| Compound | Symmetry | System | Functional | Remark | Result |
|---|---|---|---|---|---|
| bare Ta(110) surface | - | Si atom (in H2Si2; bonded to H and Si, and to 4 Ta of the surface; one of 2 alike) of reacted Si2H6 (split into H2Si2 (on Ta) and 4 × H (on Ta)), at a coverage of 0.81/nm² | r2SCAN on r2SCAN+rVV10 geometries | other products may be lower | Bader charge of Si (ground state) 0.08 e; Bader charge of Si (with the core hole, counting its charge) -0.57 e; adsorbate's gain of Bader electrons with the core hole (which overstates the charge transfer) 1.17 |
| hexagonal La$_{2}$O$_{3}$ | - | zirconium-for-lanthanum substitution adjacent to an oxygen interstitial, lowest-energy configuration for each charge state | DFT-r2SCAN | not checked against measurements | relaxation volume (charge +1, Fermi level at the valence band top) 3.7 Å³; relaxation volume (charge +1, Fermi level at the conduction band bottom) 4.0 Å³; slope of the formation energy with tensile biaxial strain in the (001) plane (charge +1, Fermi level at the valence band top) 75 meV/%; slope of the formation energy with tensile strain under uniaxial stress along [100] (charge +1, Fermi level at the valence band top, minimum over orientations) -30 meV/%; slope of the formation energy with tensile strain under uniaxial stress along [100] (charge +1, Fermi level at the valence band top, maximum over orientations) 69 meV/% |
| wurtzite AlN(0001) capacitor with shorted WSi$_{2}$(110) electrodes | - | 8 cation planes thick, tetragonal WSi2 strained to fit the film, abrupt single-domain model, polarized from bottom to top, with one N moved from the film's outermost layer into the electrode at the bottom interface, one per 75 Å², neutral cell | PBEsol with a finer k-mesh on r2SCAN+rVV10 geometries | not checked against measurements; an electrode reconstructed | energy to move that N into the electrode 2.77 eV |
| alpha-Ga$_{2}$O$_{3}$ | - | strontium-for-gallium substitution | DFT-HSE06 | a further charge may be stable; not checked against measurements | lowest stable charge -1 e |
| elementary step SiH$_{2}$I* → SiHI* + H* at the Co/Si-terminated (110) surface of CoSi$_{2}$ | - | - | harmonic transition-state theory on optB88-vdW//rev-vdW-DF2 | the same calculation in rev-vdW-DF2 missed its lab check on barriers | log10 of the forward rate constant in s⁻¹ (200 °C) 11.3; log10 of the forward rate constant in s⁻¹ (300 °C) 11.5; log10 of the forward rate constant in s⁻¹ (400 °C) 11.7; log10 of the backward rate constant in s⁻¹ (300 °C, per site at unit coverages) 12.3 |
| monoclinic HfO2 | P21/c | Ca on Hf's site next to W on Hf's site, charge -1, spin 1/2, about C1 symmetry, nucleus: O with 1 W at 1.94 Å and 2 Hf at 2.14 to 2.16 Å, 1.94 Å from the atom with the most spin | DFT-HSE06 | - | principal ¹⁷O hyperfine value (smallest in size) 6.56 MHz; principal ¹⁷O hyperfine value (middle in size) -7.07 MHz; principal ¹⁷O hyperfine value (largest in size) 10.5 MHz; core-polarization part of the isotropic ¹⁷O hyperfine coupling 0.82 MHz |
| TaC | Fm-3m | free-standing 1.74 nm thick (110) film, 11 atomic layers | PBEsol + non-self-consistent spin-orbit coupling on rescaled r2SCAN geometries | - | density of states at the Fermi level 0.360 states/(eV atom) |
| wurtzite AlN | #186 | calcium-for-aluminum substitution adjacent to a titanium-for-aluminum substitution, charge +1, spin 1/2, about C1 symmetry, nucleus: Ti with 4 N at 1.85 to 1.93 Å, part of the defect, 4.76 Å from the atom with the most spin | r2SCAN on HSE06 geometries | transition-metal guests' couplings missed their lab check; in a test radical the isotropic part was over 25% off the all-electron value | isotropic ⁴⁷Ti hyperfine coupling a -0.03 MHz; axial ⁴⁷Ti hyperfine coupling b (A∥ = a + 2b) -0.04 MHz |